## Mg5PdZn2 (Fmmm), Cu substituting for Pd, 1 in 4
rev-vdW-DF2 results
remark: doubtful
near-Fermi-level density of states (DOS, window half-width ≈ 0.4 eV): 0.315 states/eV per atom

## Ni-Cu-In compound Ni4CuIn (F-43m), neutral H interstitial defect, 24 atoms per supercell
DFT (PBEsol) results
remark: not the ground state; doubtful
near-Fermi-level density of states (DOS, window half-width ≈ 0.4 eV): 0.946 states/eV per atom

## strontium silver copper germanide SrAgCuGe2 (F222)
rev-vdW-DF2+U results
near-Fermi-level density of states (DOS, window half-width ≈ 0.4 eV): 0.337 states/eV per atom

## rhodium zinc antimonide Rh4Zn3Sb (I4/mmm), neutral Zn vacancy defect (next to 8 Rh, 1 Sb and 5 Zn), 32-atom supercell, referenced to the pure elements
PET-MAD-S 1.6 (machine-learned potential) results
defect formation enthalpy ΔHf: 2.2 eV

## strontium palladium ruthenium germanide SrPdRuGe2 (I-4m2), (100) facet, film 8.4 angstroms in thickness
r2SCAN meta-GGA results
electron work function: 3.9 eV

## plutonium sulfide PuS (Fm-3m), substitutional N impurity at the S site, 1 of 16 replaced
DFT-LDA results
near-Fermi-level density of states (DOS, window half-width ≈ 0.4 eV): 2.703 states/eV per atom
near-EF spin polarization: 85.50 %
net spin magnetisation per cell: 86.3 μ_B
largest atomic spin magnetic moment: 4.742 μ_B

## ZrSSe (P3m1), neutral S vacancy defect (site 4 of 4), 36 atoms per supercell
r2SCAN+D3(BJ) results
mean radial shift ⟨Δr⟩ of the defect's first neighbours (negative if inward): 0.366 angstrom
maximum host-atom displacement Δr_max: 0.383 angstrom

## wolframite-type MgMoO4 (P2/c), substitutional Ga impurity at the Mo site, 1 of 4 replaced
rMS-RPBEl results
remark: doubtful: it includes the strain energy of another functional's geometry
substitution energy: 6.7 eV

## K5LiSb2 (R-3m), (10-10) surface, 8.6 Å film
SG4 results
electron work function: 2.3 eV

## TiMoSi2C4 (P3m1)
r2SCAN meta-GGA results
near-Fermi-level density of states (DOS, window half-width ≈ 0.4 eV): 0.324 states/eV per atom

## CaSnO3 (Cmcm)
HSEsol results
computed band gap: 4.3 eV
experimental value: CaSnO3 (perovskite, Pnma): optical gap 4.44 eV

## cubic double perovskite Sr2AlTaO6, substitutional Te impurity at the Ta site, 1 of 4 replaced
RS-DDH results
computed largest gap near EF: 2.311 eV
computed HOMO-LUMO energy gap ΔEHL: 1.773 eV
net spin magnetisation per cell: 1 μ_B
largest atomic spin magnetic moment: 0.284 μ_B

## Rb3K3Cd6As4P2 (C2/m)
PET-OMat-S (machine-learned potential) results
aggregate shear-wave velocity VS: 2.008 km/s
Debye temperature ΘD from the average sound velocity: 209.1 K

## Ga7P3AsSb3 (P1), neutral P vacancy defect (site 1 of 3), 42 atoms per supercell
r2SCAN meta-GGA results
mean radial shift ⟨Δr⟩ of the defect's first neighbours (negative if inward): -0.129 angstrom
maximum host-atom displacement Δr_max: 0.606 angstrom

## Ca-Hf-Ni compound CaHfNi2 (P4/mmm)
r2SCAN meta-GGA results
cell volume per atom: 18 Å3/atom

## titanium gallium nitride Ti3GaN (P4/mbm)
DFT (PBEsol) results
near-Fermi-level density of states (DOS, window half-width ≈ 0.2 eV): 0.775 states/eV per atom

## BaBe2ZnB2O6F2 (P-3), neutral B-on-Be antisite defect, 42 atoms per supercell
r2SCAN meta-GGA results
mean radial shift ⟨Δr⟩ of the defect's first neighbours (negative if inward): -0.145 angstrom
maximum host-atom displacement Δr_max: 0.174 angstrom

## Na2ThAg2Se4 (C2/m)
SevenNet-0 (machine-learned potential) results
isotropic shear modulus μ (Hill approximation): 6.92 GPa
Hill-averaged Young's modulus: 19.06 GPa
isotropic Poisson ratio (VRH): 0.376
polycrystalline longitudinal sound velocity: 2.454 km/s
aggregate shear-wave velocity VS: 1.093 km/s
Debye temperature ΘD from the average sound velocity: 124.3 K

## scandium carbide Sc2C (P-3m1), substitutional Re impurity at the Sc site, 1 of 18 replaced
DFT (PBEsol) results
substitution energy: 0.9 eV

## barium selenide Ba2Se3 (Cmc2_1), neutral Se vacancy defect (site 3 of 3), 30 atoms per supercell
HSE06 hybrid DFT results
mean radial shift ⟨Δr⟩ of the defect's first neighbours (negative if inward): -0.921 angstrom
maximum host-atom displacement Δr_max: 1.269 angstrom

## magnesium zirconium antimonide MgZrSb2 (P-3m1), (10-10) facet, film 10.6 angstroms in thickness
HSE06 hybrid DFT results
computed band gap: 0.0 eV

## zirconium copper arsenide Zr4CuAs (P4/mcc), (101) facet, film 4.1 angstroms in thickness
DFT (PBEsol) results
near-Fermi-level density of states (DOS, window half-width ≈ 0.2 eV): 1.099 states/eV per atom

## SrAgBiSe3 (P21/m), Sb substituting for Bi, 1 in 4
DFT (PBEsol) results
substitution energy: 0.4 eV

## tin platinum oxide SnPt2O6, neutral Pt vacancy defect in a sheet, 27 atoms per supercell
revTPSS results
computed largest gap near EF: 1.271 eV
computed HOMO-LUMO energy gap ΔEHL: 0.227 eV

## Cd2Sn2Se3Te (P4mm)
HSE06 hybrid DFT results
near-Fermi-level density of states (DOS, window half-width ≈ 0.4 eV): 0.106 states/eV per atom

## Ti-Ir-Ga compound TiIr2Ga (P4/mmm)
r2SCAN meta-GGA results
unit-cell edge length a: 4.080 angstrom
unit cell dimension c: 3.451 angstrom

## PuOsB4 (Cmmm), neutral B interstitial, 24-atom cell
DFT-LDA results
remark: not the ground state
near-Fermi-level density of states (DOS, window half-width ≈ 0.4 eV): 0.891 states/eV per atom
near-EF spin polarization: 70.17 %
net spin magnetisation per cell: 17.45 μ_B
largest atomic spin magnetic moment: 4.089 μ_B

## (010)-oriented ordered Hg0.5Zn0.5S0.5Se0.5 surface (Pm), film 14.1 angstroms in thickness
DFT (PBEsol) results
electron affinity: 4.6 eV

## palladium telluride Pd2Te3 (R-3), neutral N interstitial defect, 40 atoms per supercell
DFT (PBEsol) results
near-Fermi-level density of states (DOS, window half-width ≈ 0.4 eV): 0.481 states/eV per atom

## tantalum germanide Ta2Ge (Pnma), (100) facet, film 10.2 angstroms in thickness
r2SCAN meta-GGA results
near-Fermi-level density of states (DOS, window half-width ≈ 0.2 eV): 0.533 states/eV per atom

## titanium tantalum aluminum carbide TiTa2AlC2 (P6_3/mmc), neutral C vacancy defect, 48 atoms per supercell
r2SCAN+SOC results
near-Fermi-level density of states (DOS, window half-width ≈ 0.4 eV): 0.270 states/eV per atom

## Ti2SnN (P63/mmc), As substituting for Sn, 1 in 8
r2SCAN+SOC results
near-Fermi-level density of states (DOS, window half-width ≈ 0.4 eV): 0.631 states/eV per atom